{"formula": "amorphous InGaZnO4 of low density (4.75 g/cm³)", "case": "O atom (neighbours In at 2.08 Å (which has 4 O), In at 2.10 Å (5 O), In at 2.23 Å (5 O), In at 2.56 Å (6 O)), defect-free, quenched sample 1", "xc": "LAK ΔSCF on r2SCAN geometries", "remark": "not checked against measurements; a learned potential made the glass", "core-level O 1s binding-energy shift (relative to its element's mean in the defect-free film) [eV]": -0.06}